DFT results

M06-SX predicts that Sr₃Au₄Al₂ [C2/m, #12] has a near-Fermi-level density of states (DOS, window half-width ≈ 0.4 eV) of 0.394 states/eV per atom.
HSE06 predicts that Sc₄CuAuAg₆ [I4mm, #107] has a near-Fermi-level density of states (DOS, window half-width ≈ 0.4 eV) of 0.290 states/eV per atom.
rMS-RPBEl predicts that GaAl₂N₂As [P3m1, #156] has a near-Fermi-level density of states (DOS, window half-width ≈ 0.4 eV) of 0.125 states/eV per atom.
LDA predicts that Cu-site Pb in copper monoxide [P4₂/mmc, #131] (25% Pb) has a near-Fermi-level density of states (DOS, window half-width ≈ 0.4 eV) of 0.460 states/eV per atom.
LDA predicts that Ti-site W (site 4 of 5) in Ti₅VC₂N₄ [Cm, #8] (1 in 15) has a near-Fermi-level density of states (DOS, window half-width ≈ 0.4 eV) of 0.408 states/eV per atom.
r2SCAN predicts that the neutral N interstitial in TaNbC₂ [P6̄m2, #187] (32-atom cell) has a near-Fermi-level density of states (DOS, window half-width ≈ 0.4 eV) of 0.329 states/eV per atom.
r2SCAN gives Hf₃TiSe₆Te₂ [P2/m, #10] a near-Fermi-level density of states (DOS, window half-width ≈ 0.4 eV) of 0.251 states/eV per atom.
HSE06 predicts that a neutral Al-on-Pt antisite (12-fold site) in Pt₂PdAl [Fmmm, #69] (32-atom cell) has a near-Fermi-level density of states (DOS, window half-width ≈ 0.4 eV) of 0.345 states/eV per atom.
r2SCAN gives Ti₆Co₇ [R3̄m, #166] (remark: doubtful) a near-Fermi-level density of states (DOS, window half-width ≈ 0.4 eV) of 1.054 states/eV per atom, a spin polarisation near the Fermi level of -19.66 % and a maximum local spin moment of 1.591 Bohr magnetons.
PBEsol+SOC predicts that PuOsB₄ [Cmmm, #65] (remark: not the ground state) has a near-Fermi-level density of states (DOS, window half-width ≈ 0.4 eV) of 0.795 states/eV per atom, a maximum local spin moment of 3.900 Bohr magnetons and a largest magnitude of the atomic orbital moment μ_L of 1.961 Bohr magnetons.
HSE06 predicts that a neutral Ti-on-Rh antisite in TiRhP [P31m] (27-atom cell) has a near-Fermi-level density of states (DOS, window half-width ≈ 0.4 eV) of 0.440 states/eV per atom.
r²SCAN-L predicts that a neutral Zr interstitial in Zr4ZnGa [I422] (24-atom cell) has a near-Fermi-level density of states (DOS, window half-width ≈ 0.4 eV) of 0.865 states/eV per atom.